(101) face of alpha-cristobalite SiO2 carrying 4.9 hydroxyls per square nanometre as single silanols, surface O atom (bonded to Si, and to Sb of the adsorbate; 0.3 Å below the adsorbate-free surface's top heavy atom) beside the adsorbed product of the step O-Sb(NMe2)2* + H → O-Sb(NMe2)* + HNMe2 (earlier: Sb(NMe2)3 binds at O-H and loses NMe2 as HNMe2), coverage 0.61 per nm² | r2SCAN+rVV10 (remark: the product may have lower forms) | O–Si bond length: 1.61 angstrom | substrate–adsorbate bond distance d(O–Sb): 2.01 angstrom
4H-SiC in P6_3mc, O replacing C next to O replacing C (O(C)–O(C)), 4H polytype, charge -1, C1 symmetry | PBEsol at r2SCAN's lattice | shortest O–Si bond length at the defect: 1.686 angstrom | average O–Si bond length (2 bonds) for the defect O atom farther from its nearest Si: 1.783 angstrom
zinc-blende Si0.5Ge0.5, O interstitial next to a F interstitial (O(i)–F(i)), an ordered alloy, charge +1, Cs symmetry | RPBE at r2SCAN's lattice | length of the O–Si bond at the defect center in a supercell of 64 lattice sites with single-k-point sampling: 1.629 angstrom | length of the F–Si bond at the defect center in a supercell of 64 lattice sites with single-k-point sampling: 1.693 angstrom